r2SCAN gives migration of the helium interstitial in WC [P-6m2] (remark: not checked against measurements) an E_m (3D diffusion, without ZPE) of 2.06 eV and a migration energy for three-dimensional diffusion including zero-point energy of 2.04 eV. r2SCAN+rVV10 gives wurtzite AlN alloyed with Sr and Si at 8.33% and 8.33% of the cation sites, respectively (zero pressure, single Al40Sr4Si4N48 SQS realization, lowest switching path found with all atoms free to move independently, 48 f.u.) (remark: not checked against measurements) a polarization reversal barrier of 79.7 meV per formula unit. RPBE on r2SCAN geometries gives migration of the osmium interstitial in MoN [Pnma] (axes b < c < a) (remark: not checked against measurements; the perfect host can distort, which makes this less sure) a diffusion barrier along [010] of 2.84 eV, a migration energy in the (100) plane of 3.04 eV, an E_m (3D) of 3.21 eV and a solution energy at the highest saddle point, relative to bulk Os of 10.42 eV. HSE06 (partly with r2SCAN force constants) + T-matrix and Boltzmann transport gives S on O's site in β-Ga2O3 [C2/m] (threefold (two octahedral Ga neighbors) O site, charge +2, S relaxed off the site, no free-carrier scattering, 1e20 defects/cm³) (remark: the same calculation in r2SCAN missed its lab check on dopants that give free carriers; the defect's scattering is probably a little low) a mean defect-induced phonon scattering rate at 1.5 THz of 5.2 ns⁻¹, a mean defect-induced phonon scattering rate at 2 THz of 24 ns⁻¹, a mean defect-induced phonon scattering rate at 3 THz of 99 ns⁻¹, a mean defect-induced phonon scattering rate at 4 THz of 130 ns⁻¹ and a mean defect-induced phonon scattering rate at 6 THz of 130 ns⁻¹. r2SCAN+rVV10 predicts that polar o-Hf0.5Zr0.5O2 with 6.25% of the cations replaced by Sn ((111) growth plane, +2% biaxial strain, disorder represented by a single quasi-random Hf15Zr15Sn2O64 supercell) (remark: not checked against measurements) has a lattice parameter a of 5.316 angstrom, a unit-cell edge b of 5.073 angstrom and a unit-cell dimension along the c axis of 5.095 angstrom. B2GP-PLYP-D3(BJ)//ωB97X-D3(BJ) gives the gas-phase dissociative ionization e⁻ + TiF(NMe2) → TiF + NMe2⁺ (rearranged) + 2 e⁻ (remark: not checked against measurements) a thermochemical reaction threshold ΔE(0 K) of 9.34 eV. RPBE predicts that diffusion of the pair of substitutional Pd and a vacancy on Ni sites in bulk CsCl-type NiAl (remark: not checked against measurements) has a migration energy of 2.33 eV. PBEsol on r2SCAN geometries gives rhodium diffusion by exchange with a vacancy in Mo2C [Pbcn] (on the Mo site, paired with a V_Mo, axes a < c < b) (remark: not checked against measurements) a solute–vacancy binding enthalpy at 0 K (positive when the pair is bound) of 0.44 eV. a collision-limit estimate on r2SCAN-D4//PBE0-D3(BJ) predicts that the gas-phase reaction [In(OMe)]2 → 2 In(OMe) (remark: not checked against measurements) has a common logarithm of an upper bound on the high-pressure-limit rate constant in s⁻¹ at 200 °C of 1.1. rev-vdW-DF2 predicts that HfHNF* → HfHN* + F* on Hf/N-terminated HfN(100) (remark: this method puts whole depositions too far uphill) has an energy of reaction with all species adsorbed separately of 0.57 eV. r2SCAN predicts that a Ga atom (bonded to 4 O at 1.84 to 1.88 Å) (the higher in coupling of 2 such) in amorphous In-Ga oxide (In:Ga = 1:5) (defect-free, quenched sample 8) (remark: such values missed their lab check; a learned potential made the glass) has a ⁷¹Ga C_Q of 10.8 MHz and an electric field gradient asymmetry parameter of 0.75. r2SCAN predicts that a Si vacancy near the SiO2/Si(111) interface (1.9 Å inside the Si as measured from interface 1, site with 4 bonds to Si, E_F = 0 (VBM of Si), relative to elemental Si) (remark: one site in one model; not checked against measurements) has a defect formation energy E_f for q = +1 of 3.18 eV.